Computed values

| Compound | Symmetry | System | Method | e²qQ/h for ¹¹B [MHz] | EFG asymmetry (V_xx − V_yy)/V_zz | Voronoi spin population of the atom [electrons] | s-orbital spin population in the atom's PAW sphere [electrons] | p-orbital spin population in the atom's PAW sphere [electrons] |
|---|---|---|---|---|---|---|---|---|
| h-BN | P6₃/mmc, #194 | nearest-neighbor Si_B–Mg_B pair, at the measured lattice, charge +1, spin 1/2, about C1 symmetry, nucleus: B with 3 N at 1.43 to 1.44 Å, 1.43 Å from the atom with the most spin | HSE06 hybrid DFT | 3.73 | 0.18 | 0.001 | -0.004 | -0.006 |